DFT results

At the DFT-r2SCAN level, Ca$_2$Rh$_3$As in R$\bar{3}$m, #166 ((0001) in-plane biaxial strain of +0.5%) (remark: without LO-TO splitting) shows a highest optical phonon frequency at Γ of 263 1/cm.

According to r2SCAN+D3(BJ), ZrCl3Br in Pmn21 (on the lattice of SnCl3Br) (remark: without LO-TO splitting) has a highest optical phonon frequency at Γ of 418 1/cm.

At the PET-OMAD-S (machine-learned potential) level, In$_2$Ga$_2$PAs$_3$ in R3m, #160 (external pressure of 1 GPa) (remark: without LO-TO splitting) shows a highest optical phonon frequency at Γ of 322 1/cm.

According to DFT-r2SCAN, Li$_2$Nb$_2$Se$_3$S in P3m1, #156 (uniaxial [11$\bar{2}$0] strain of +3%) (remark: without LO-TO splitting) has a highest optical phonon frequency at Γ of 411 1/cm.

At the DFT-PBEsol level, chalcopyrite magnesium silicon arsenide ((100) in-plane biaxial strain of -0.8%) (remark: without LO-TO splitting) shows a highest optical phonon frequency at Γ of 393 1/cm.

At the PET-OMat-S (machine-learned potential) level, Ti₃AuN in Pm3̄m, no. 221 (under biaxial strain of +3% in the (001) plane) (remark: without LO-TO splitting) shows a highest optical phonon frequency at Γ of 680 1/cm.

At the PET-OMat-S (machine-learned potential) level, BaNi$_2$Si in Pmmn, #59 (remark: without LO-TO splitting) shows a highest optical phonon frequency at Γ of 379 1/cm.

According to DFT-PBEsol, Ta3W2Ru in P3m1 (remark: without LO-TO splitting) has a highest optical phonon frequency at Γ of 202 1/cm.